Simulation summary

Task: estimate the r2SCAN+rVV10+SOC result for O on N's site beside O on N's site in free-standing monolayer h-BN (remark: the conduction band edge is a weakly bound state; such values missed their lab check).
Answer: (+/2+) level's depth below the conduction band minimum 4.89 eV, donor ionization energy (0/+) 3.24 eV and (-/0) level's depth below the conduction band minimum 0.30 eV

Q: What does r2SCAN with half a core hole give for an O atom (neighbours Zn at 1.88 Å (which has 3 O), In at 2.18 Å (5 O), In at 2.29 Å (6 O), In at 2.36 Å (6 O); 2.85 Å from the defect) at an O vacancy (charge +2; the missing O was bonded to 2 In and 1 Zn; nearest metals In at 2.4 Å, Zn at 2.5 Å, In at 2.6 Å, In at 3.3 Å and In at 3.6 Å) in amorphous oxide with a metal composition of In:Ga:Zn = 10:1:1 (broadening of 1 eV, energy axis shifted so the ZnO peak matches experiment) (remark: not checked against measurements; a learned potential made the glass; the structure isn't a minimum in HSE06; includes a lasting rearrangement of the glass)?
A: The X-ray absorption cross-section σ at O K-edge peak 1 of 2 is 0.88 Mb and the absolute height of the 2nd of 2 peaks in the oxygen K-edge absorption spectrum is 1.05 Mb.

Task: estimate the transition-state theory with Eckart tunneling on PW6B95-D3(BJ)//ωB97X-D3(BJ) result for the reaction of SiH2I2 with CH3CH(CH3)OH to form SiHI2OCH(CH3)2 and H2 in the gas phase (remark: the same calculation in ωB97M-V missed its lab check on rates).
Answer: log10(k∞/cm³ molecule⁻¹ s⁻¹) at 100 °C -29.7, log10(k∞/cm³ molecule⁻¹ s⁻¹) at 200 °C -26.9, log10(k∞/cm³ molecule⁻¹ s⁻¹) at 300 °C -25.0 and log10(k∞/cm³ molecule⁻¹ s⁻¹) at 400 °C -23.6

Q: What does ωB97X-D3(BJ) give for the ligand redistribution VCl4(g) + AlI3(g) → VCl3I(g) + AlClI2(g)?
A: The 298 K reaction entropy at 1 bar is 21.8 J/(mol K) and the ΔZPE of reaction is -0.1 kJ/mol.

Task: estimate the RPBE on r2SCAN geometries result for Ga solute in hexagonal tantalum nitride TaN in P-6m2, hexagonal (chemical-potential range limited by precipitation of the pure elements or by vacancies forming spontaneously, without other compounds as competing phases) (remark: not checked against measurements).
Answer: equilibrium interstitial diffusion activation energy Q in the Ta-rich limit, measured from its lowest-energy site 8.85 eV and equilibrium interstitial diffusion activation energy Q in the N-rich limit, measured from its lowest-energy site 10.74 eV

Task: estimate the r2SCAN+rVV10 result for the band of the scissor of CH2 bonded to C and Si (one mode per cell) at the reacting site after the step O-H* + O-Si(nPr)Cl2* → (O)2Si(nPr)Cl* + HCl (earlier: Si(nPr)Cl3 binds at O-H and loses Cl as HCl) on a-SiO2 with 4.1 surface OH sites per nm² (cell area 1.5 nm²) (remark: such values missed their lab check in r2SCAN+rVV10; one small patch, and a learned potential made the glass; the product may have lower forms).
Answer: band position (harmonic approximation) 1424 1/cm and harmonic wavenumber ν̃ of the deuterated analogue (D instead of H) 1049 1/cm

Task: estimate the r2SCAN meta-GGA result for a tantalum dopant on a hafnium site neighboring a magnesium dopant on a hafnium site in monoclinic HfO2 (lowest-energy configuration for each charge state) (remark: the pair may not be bound; not checked against measurements).
Answer: Ω_rel for q = -3 with EF at the valence-band maximum 5.9 Å3 and trace of the relaxation volume tensor for q = -3, EF at the CBM 3.3 Å3

Q: What does r2SCAN meta-GGA give for a Zn atom (bonded to 4 O; 2.50 Å from the defect) at an O vacancy with one H 3.5 Å away (charge -1; as H on metal; the missing O was bonded to 1 In and 3 Zn; the metals nearest to the vacant site are Zn at 1.5 Å, Zn at 2.0 Å, Zn at 2.1 Å, In at 2.1 Å and In at 3.5 Å) in amorphous In-Zn mixed oxide with a molar In-to-Zn ratio of 1:3 (remark: such values missed their lab check; a learned potential made the glass; it may ionize in a larger cell; metals trap two of the electrons, and in HSE06 such forms are almost never as stable as charge +1; the sign means little, as η is near 1)?
A: The ⁶⁷Zn quadrupole coupling constant (C_Q) is 19.7 MHz and the quadrupolar asymmetry is 0.91.